Simulation summary

DFT-LDA predicts that MgSrBa2O in P4/mmm (remark: doubtful: the cell and its end members may not have kept one structure) has a Ba3MgO–Sr3MgO mixing energy (Pm-3m endmembers as reference) of 1.729 meV atom⁻¹.